First-principles data

Within transition-state theory on rev-vdW-DF2//r2SCAN+rVV10, the reaction N-H* + Mn(iPr-amd)2 → N-Mn(iPr-amd)* + HiPr-amd (Mn(iPr-amd)2 = bis(N,N'-diisopropylacetamidinato)manganese) on amorphous Si3N4 with 4.3 NH2 and 4.3 NH per nm² (2.33 nm² cell, gas at 10 Pa) (remark: not checked against measurements; its edge-sharing tetrahedra may be unusually reactive; one patch of a glass that a learned potential made; the slab has a lower form) is found to have a Arrhenius activation energy of desorption of the gaseous product (250 °C) of 1.06 eV and a log10 of the rate constant of desorption of the gaseous product in s⁻¹ (250 °C) of 9.6.

The reaction O-H* + GeCl4 → O-GeCl3* + HCl on amorphous HfO2 surface with an OH density of 6.7 nm⁻² (1.19 nm² supercell, gas pressure 10 Pa) was studied in transition-state theory on HSE06-D3(BJ)//r2SCAN+rVV10 (remark: not checked against measurements; one patch of a glass that a learned potential made), where its Arrhenius activation energy of desorption of the gaseous product (250 °C) equals 0.30 eV and its log10 of the rate constant of desorption of the gaseous product in s⁻¹ (250 °C) equals 11.6.

The reaction [C4H9O3P]H* + HfCl4 → [C4H9O3P]HfCl3* + HCl at a full inhibitor layer of butylphosphonic acid (bound by BuPO3H2 → PC4H10O3* + H*; 2.8 per nm²) on (0001) surface of wurtzite CoO bearing 5.7 bridging OH groups per square nanometre, representing cobalt native oxide (1.40 nm² supercell, gas pressure 10 Pa) was studied in transition-state theory on rev-vdW-DF2//r2SCAN+rVV10 (remark: not checked against measurements; a chelated product may be lower; the rate leaves out the wait in a deeper state, so may be far too fast; this method nearly closes the oxide's gap; with estimated vibrations), where its Arrhenius activation energy of desorption of the gaseous product (250 °C) equals 0.38 eV and its log10 of the rate constant of desorption of the gaseous product in s⁻¹ (250 °C) equals 12.2.

The reaction Ru(EtCp)* + H2 → RuH* + EtCpH on Cu2O(100) with 5.6 bridging OH per nm² (a model of copper's native oxide), carrying the product of O-H* + Ru(EtCp)(dmpd) → O-Ru(EtCp)* + Hdmpd (1.43 nm² supercell, gas pressure 10 Pa) was studied in transition-state theory on optB88-vdW//r2SCAN+rVV10 (remark: not checked against measurements; the precursor's own reaction is doubtful), where its Arrhenius activation energy of desorption of the gaseous product (250 °C) equals 2.61 eV and its log10 of the rate constant of desorption of the gaseous product in s⁻¹ (250 °C) equals -5.3.

The reaction N-H* + MoF6 → N-MoF5* + HF on NH-covered TiN(111) with one group on every site that the next nitrogen layer would occupy (0.93 nm² supercell, gas pressure 10 Pa) was studied in transition-state theory on optB88-vdW//r2SCAN+rVV10 (remark: not checked against measurements), where its Arrhenius activation energy of desorption of the gaseous product (250 °C) equals 0.48 eV and its log10 of the rate constant of desorption of the gaseous product in s⁻¹ (250 °C) equals 10.8.

The reaction Si-H* + Hf(MeCp)2Me(OMe) → Si-Hf(MeCp)2(OMe)* + CH4 (Hf(MeCp)2Me(OMe) = methoxo(methyl)bis(methylcyclopentadienyl)hafnium) on hydrogen-terminated 4H-SiC(0001) surface with one H bonded to each topmost Si (0.98 nm² supercell, gas pressure 10 Pa) was studied in transition-state theory on optB88-vdW//r2SCAN+rVV10 (remark: not checked against measurements; on the hexagonally stacked one of this polytype's two terraces), where its Arrhenius activation energy of desorption of the gaseous product (250 °C) equals 0.14 eV and its log10 of the rate constant of desorption of the gaseous product in s⁻¹ (250 °C) equals 12.3.

Within transition-state theory on rev-vdW-DF2//r2SCAN+rVV10, the reaction O-H* + NiCp2 → O-Ni(C5H5)* + CpH (NiCp2 = bis(cyclopentadienyl)nickel) on amorphous SiO2 surface with an OH density of 4.1 nm⁻² (1.45 nm² supercell, gas pressure 10 Pa) (remark: not checked against measurements; its electronic state is in doubt; one patch of a glass that a learned potential made; the reference surface relaxed to a lower form; the slab has a lower form) is found to have a Arrhenius activation energy of desorption of the gaseous product (250 °C) of 0.60 eV and a log10 of the rate constant of desorption of the gaseous product in s⁻¹ (250 °C) of 10.8.

The reaction Mo(NMe2)3* + H2 → MoH(NMe2)2* + HNMe2 on amorphous MoO3 with 4.1 OH per nm² (a model of molybdenum's native oxide), carrying the product of O-H* + Mo(NMe2)4 → O-Mo(NMe2)3* + HNMe2 (1.46 nm² supercell, gas pressure 10 Pa) was studied in transition-state theory on r2SCAN+rVV10 (remark: not checked against measurements; a structure isn't fully relaxed; its electronic state is in doubt; one patch of a glass that a learned potential made; the precursor's own reaction is doubtful), where its Arrhenius activation energy of desorption of the gaseous product (250 °C) equals 0.66 eV, its log10 of the prefactor of desorption of the gaseous product in s⁻¹ (250 °C) equals 17.2 and its log10 of the rate constant of desorption of the gaseous product in s⁻¹ (250 °C) equals 10.8.